Calculated properties

harmonic transition-state theory on r²SCAN+rVV10//rev-vdW-DF2 run on reaction Ir(acac)2* → Ir(CH3C(O)CHC(CH2)O)(acac)* + H* on Al/Ir-terminated IrAl(110), acac: acetylacetonate (remark: the same calculation in rev-vdW-DF2 missed its lab check on barriers) finished: lg(k_fwd/s⁻¹) at 200 °C = 9.5, lg(k_fwd/s⁻¹) at 300 °C = 10.0, lg(k_fwd/s⁻¹) at 400 °C = 10.4, log10 of the reverse rate coefficient in s⁻¹ per surface site at 300 °C, for unit coverages of the reacting species = 1.6
DFT (r2SCAN) run on Ti at the (530)[001] Σ17 symmetric tilt GB in bcc Mo, solute on the Mo site 2.6 Å away from the interface plane, boundary area of 0.87 nm² per solute atom (remark: this method missed its lab check) finished: segregation energy relative to a substitutional site in bulk Mo (negative = favorable segregation) = 0.20 eV
scalar-relativistic CCSD(T) run on pair of neutral N and Ru atoms in vacuum, lowest state found, referenced to the free atoms (remark: not checked against measurements) finished: V(r = 0.45 Å) = 848.1 eV, V(r = 0.5 Å) = 629.9 eV, V(r = 0.6 Å) = 352.8 eV, V(r = 0.7 Å) = 192.2 eV, V(r = 0.8 Å) = 103.0 eV, V(r = 0.9 Å) = 54.35 eV
harmonic transition-state theory on rev-vdW-DF2 run on dissociation of SiI₂N(CH₃)₂* into SiIN(CH₃)₂* and I* on the Si-terminated TiSi(210) surface (lattice parameters b < c < a) (remark: this method missed its lab check on barriers) finished: lg(k_fwd/s⁻¹) at 200 °C = 11.7, lg(k_fwd/s⁻¹) at 300 °C = 11.8, lg(k_fwd/s⁻¹) at 400 °C = 11.9, log10 of the reverse rate coefficient in s⁻¹ per surface site at 300 °C, for unit coverages of the reacting species = 10.2
optB88-vdW//rev-vdW-DF2 run on AlH₃(N(CH₃)₃)* → AlH₃* + N(CH₃)₃* on the Co(0001) surface (remark: this method puts whole depositions too far uphill) finished: energy change of the surface reaction, each species adsorbed on its own = 0.84 eV
PBEsol on r²SCAN geometries run on CoSi2 [Fm-3m], Na migration by the interstitial mechanism (remark: not checked against measurements) finished: activation energy for migration in three dimensions = 2.40 eV, formation energy of the highest transition state for Na migration, referenced to bulk Na = 5.39 eV
r²SCAN+rVV10 run on Cl2 adsorbed on hydroxylated monoclinic HfO2(-111), with 2.3 terminal OH and 2.3 bridging OH per nm², coverage 0.76 per nm², intact finished: d_min(Cl_ads-Hf_surf) = 3.08 angstrom, shortest donor-H-to-acceptor distance in O-H···Cl hydrogen bonds from the surface = 2.43 angstrom, largest adsorption-induced change in Cl-Cl bond length = 0.099 angstrom
r²SCAN ΔSCF on r²SCAN+rVV10 geometries run on α-cristobalite SiO2(101) with 4.9 single silanols per nm², O atom (in C2H6InO3; bonded to 2 O) of the adsorbed product of the step O-InMe2* + O3 → O-InMe(CH2-OOOH)* (earlier: InMe3 binds at O-H and loses Me as CH4), coverage 0.61 per nm² (remark: not checked against measurements; the product may have lower forms; less sure, as electrons probably drifted into a level that the hole pulls down) finished: core-level O 1s binding-energy shift (relative to O bonded to 2 O in gaseous O3) = -7.05 eV, final-state (screening) part of the O 1s shift (relative to O bonded to 2 O in gaseous O3) = -2.54 eV
ωB97M-V//ωB97X-D3(BJ) run on gaseous W(C6H6), name: (benzene)tungsten (remark: a ground state's spin is unsure) finished: tungsten 5d content of the orbital containing the added electron in the relaxed negative ion = 73 %, tungsten 6s content of the orbital containing the added electron in the relaxed negative ion = 18 %, r.m.s. radius of the attached electron's orbital in the geometry-optimised anion = 1.6 angstrom
ωB97M-V//r²SCAN+rVV10 run on H₂O₂/m-ZrO₂(-111) adsorption system, fluorinated surface with 18.0 fluorine atoms/nm², molecularly adsorbed at 0.75 per nm² (remark: not checked against measurements; the surface is metastable, as it has a lower form; a bond of the surface opens) finished: binding energy to the surface (negative if bound) = -1.04 eV
r²SCAN+rVV10 run on HfO₂:Er (Pca2₁, 6.25% cation-site substitution, 1.56% of O sites vacant for charge balance), (001) thin film under +2% biaxial strain, one quasirandom Hf₃₀Er₂O₆₃ supercell finished: mass density = 10.101 g/cm^3, effective IR-active phonon frequency = 282 cm^-1
DFT (r2SCAN) run on Mg-doped zinc-blende ZnO (58.3% of cations replaced), fully relaxed, single Mg₂₈Zn₂₀O₄₈ SQS (remark: not checked against measurements) finished: energy above the wurtzite phase = 40.8 meV per formula unit
rev-vdW-DF2 run on platinum incorporated at one Si lattice site 0.5 Å beneath the Si-terminated (112) surface of MoSi₂ (tetragonal) (remark: this method missed its lab check on pure metals) finished: substitution energy of Pt for Si relative to bulk Pt and bulk Si = -0.24 eV, segregation energy relative to the equivalent site 4.4 Å below the surface (negative if this site is favored) = -2.36 eV
r²SCAN+rVV10 run on wz-AlN:Zn,Zr with 25% Zn and 25% Zr as percentages of all cation sites, fully relaxed, single Al₂₄Zn₁₂Zr₁₂N₄₈ SQS (remark: this method missed its lab check) finished: ordinary component of the high-frequency dielectric tensor, E ⊥ c = 5.73, ε_∞,∥ = 5.93
rev-vdW-DF2//r²SCAN+rVV10 run on HfF4(100), reaction Hf* + 4 F* + 3 CF3COOH(g) → Hf vacancy + HfF(CF3COO)3(g) + 3 HF(g) at a top Hf atom (originally bonded to 6 F), 1.52 nm² cell (remark: r2SCAN+rVV10 missed its lab check on which materials etch) finished: ΔE_rxn per atom removed (overall reaction) = 3.36 eV
r²SCAN+rVV10 run on copper (110) surface, bare before adsorption, with 2.8 × 10¹⁴ I atoms/cm² adsorbed, reaction I(g) → I(surface), periodic surface cell, 0.72 nm² in area (remark: this method missed its lab check) finished: mean ΔE_rxn from zero up to this coverage = -3.36 eV
r²SCAN with HSE06 band edges run on cubic Y2O3 [Ia-3], As on O's site, with the pure elements as reservoirs (remark: not checked against measurements) finished: formation energy with the Fermi level at midgap = 7.31 eV, favoured charge state with the Fermi energy at the middle of the band gap = 1 e
hybrid DFT (HSE06) run on rhombohedral YOF [R-3m], B on O's site (remark: the host's gap may be too narrow) finished: charge-state transition level (-2/-3) referenced to the VBM = 5.74 eV, charge-state transition level (-2/-3) under the CBM = 0.89 eV
ωB97M-V/SMD//B3LYP-D4 with no outer waters run on aqueous [NbOCl(OH)₂(H₂O)₂] complex, distorted coordination octahedron, total spin 0 finished: Nb–Cl Wiberg bond index = 0.59, Nb–O(oxo) WBI = 1.88, lowest Wiberg index between niobium and a hydroxo ligand = 0.83, largest Wiberg index between niobium and any coordinated OH⁻ = 0.90, smallest Nb–O(water) Wiberg bond index (WBI) = 0.18, maximum Nb–OH₂ Wiberg bond index = 0.28
r²SCAN+rVV10//rev-vdW-DF2 run on Ru(EtCp)(dmpd) adsorbed on Ru(0001) precovered with 10.1 H per nm², 1.59 nm² cell, dmpd: 2,4-dimethylpentadienyl (remark: the same calculation in rev-vdW-DF2 missed its lab check on clean surfaces; the search may have missed a lower arrangement of the layer) finished: ΔE_ads (negative for stable adsorption) = -1.65 eV, E_ads − E_ads(clean surface), positive if weaker = 0.28 eV
scalar-relativistic LDA run on pair of neutral S and Mo atoms in vacuum, b = 0 trajectory on the lowest electronic state found, as a function of relative translational energy (remark: not checked against measurements) finished: closest-approach distance at 1000 eV = 0.537 angstrom, closest-approach distance at 3000 eV = 0.3661 angstrom
DFT (r2SCAN) run on low-density amorphous InGaZnO₄ (5.24 g/cm³), O atom (bonded to 1 In, 1 Ga and 1 Zn; to 1 In and 2 Ga without the defect; 3.88 Å from the defect) at interstitial H (charge +1; as a hydroxyl; nearest metals Ga at 2.4 Å, Ga at 2.5 Å, Zn at 2.9 Å, Zn at 3.1 Å and Ga at 3.2 Å) (remark: such values missed their lab check; a learned potential made the glass) finished: C_Q (e²qQ/h) of ¹⁷O = 3.16 MHz, quadrupole asymmetry parameter η = 0.77
transition-state theory on rev-vdW-DF2//r²SCAN+rVV10 run on H-terminated Si(110) (one H per surface Si atom), etch step (*Si)(*SiH)2SiH + HF(g) + H2O(g) → (*Si)(*SiH)SiHF + *SiH2 + H2O(g) (HF breaking the Si-Si chain bond, with H2O as the proton's relay), simulation box with 1.25 nm² in-plane area (remark: r2SCAN+rVV10 missed its lab check on barriers; a lower path may exist) finished: base-10 logarithm of the first-order rate constant in s⁻¹ for reaction of the adsorbed reactant at 25 °C = -19.2, base-10 logarithm of the first-order rate constant in s⁻¹ for reaction of the adsorbed reactant at 250 °C = -6.6, base-10 logarithm of the first-order rate constant in s⁻¹ for reaction of the adsorbed reactant at 600 °C = 0.1
hybrid DFT (HSE06) run on rutile SnO₂, N atom occupying an O lattice site complexed with a N atom occupying an O lattice site (N_O–N_O), lowest-energy configuration for each charge state (remark: the supercell may bias an open shell's anisotropy; not checked against measurements) finished: gradient of formation energy against tensile biaxial strain, (001) plane, charge +2, p-type limit (E_F at VBM) = -13 meV/%, minimum ∂E_form/∂ε over orientations, uniaxial tension along [100] with lateral relaxation, charge state +2, Fermi level at E_v = -45 meV/%, max ∂E_form/∂ε for [100] uniaxial stress, tension positive, maximum taken over orientations, charge state q = +2, ε_F = VBM = 40 meV/%
DFT (r2SCAN) run on amorphous phase of In-Ga-Zn-O with 4:2:3 cation stoichiometry, O atom (bonded to 1 In, 1 Ga and 1 Zn at 1.85 to 2.15 Å), pristine structure from quench run 6 (remark: such values missed their lab check; a learned potential made the glass) finished: C_Q (e²qQ/h) of ¹⁷O = 3.79 MHz, quadrupole asymmetry parameter η = 0.67
r²SCAN-D4//ωB97X-D3(BJ) run on dissociative electron attachment to gas-phase RuClBr₃ yielding Br⁻ and RuClBr₂ (remark: not checked against measurements) finished: thermochemical threshold E_th(0 K) = -1.13 eV
transition-state theory on r²SCAN+rVV10 run on OSG network (SiCOH) of composition Si₂₇C₁₈O₄₅H₅₄ with 1.5 silicon atoms per CH3 group, reaction Si-CH3 + HF → Si-F + CH4 of one molecule with one Si-CH3 bond, single site chosen for a low-energy transition state: bond length 1.83 Å, Si under attack with 3 O and 1 C neighbors, departing C with 3 H and 1 Si neighbors and angles to the bond of 110°, 111° and 113° (remark: not checked against measurements; the glass is a bond-switching model; may be several orders of magnitude too high; no tunnelling or back reaction) finished: lg k at 25 °C (rate constant k in s⁻¹, reactant molecule already beside the bond) = -15.1, lg r at 25 °C (reaction frequency r per bond in s⁻¹, gas uptake equilibrated at 1 bar) = -15.2
B3LYP-D4/C-PCM run on Ge(GeH₃)₂F-H(aq), before reaction begins at the bond denoted by the dash finished: Ge–H(leaving group) distance = 1.546 angstrom
vdW-DF2 run on SiH3Cl adsorbed on bare W(110), coverage 0.88 per nm², intact (remark: the same calculation in r2SCAN+rVV10 missed its lab check; at best metastable, as a reacted form is lower in r2SCAN+rVV10) finished: binding energy to the surface (negative if bound) = -1.47 eV
a collision-limit estimate on ωB97M-V//PBE0-D3(BJ) run on gas-phase reaction CrF → Cr + F (remark: not checked against measurements) finished: log₁₀ of the upper-bound high-pressure-limit rate coefficient in s⁻¹ at 200 °C = -38.3, log₁₀ of the upper-bound high-pressure-limit rate coefficient in s⁻¹ at 300 °C = -29.0, log₁₀ of the upper-bound high-pressure-limit rate coefficient in s⁻¹ at 400 °C = -22.5
DFT (r2SCAN) run on Sn at the fcc Au Σ7 (321)[-111] symmetric tilt GB, one impurity atom per 0.95 nm² (remark: not checked against measurements) finished: solute energy at the most stable free-surface site on either side of the fracture, relative to substitutional solution in bulk Au (negative = segregates) = -1.11 eV
scalar-relativistic r²SCAN run on pair of neutral Al and S atoms in vacuum, pair potential normalized to the Coulomb repulsion of the bare nuclei, lowest electronic state obtained (remark: not checked against measurements) finished: screening function φ(0.125 Å) = 0.441, screening function φ(0.15 Å) = 0.388, screening function φ(0.2 Å) = 0.302, screening function φ(0.25 Å) = 0.237, screening function φ(0.3 Å) = 0.191, screening function φ(0.35 Å) = 0.159